Cs3SrPu2O9 [Cm] by r2SCAN+U -> formation energy per atom -2.46 eV per atom
Y2PtAgGa4 [Amm2] by r2SCAN -> ρλ along the worst axis 35.2 ×10⁻¹⁶ Ω m²